formula; symmetry; experiment; functional; result
V2CAs; P63/mmc; -; r2SCANh; V spin moment 0.00 μ_B
D022 VPt3; I4/mmm; VPt3 (phase not stated): ordered moment = 1 μB (for V, 1.7 K, atomically ordered); OFR2; "V spin moment 0.95 μ_B; Pt spin moment 0.06 μ_B"